{"compound": "BrClN2Zr2", "space_group": "R3m", "method": "DFT (LDA)", "remark": "without LO-TO splitting", "highest Γ-point phonon frequency [cm⁻¹]": 619}
{"compound": "AuCuSn2", "space_group": "P-3m1", "system": "(11-20) surface, 8.5 Å film", "method": "DFT-PBEsol", "average nearest-neighbor distance [Å]": 2.656, "slab thickness d between the centres of the outermost atoms [Å]": 6.383, "shortest interatomic contact [Å]": 2.629}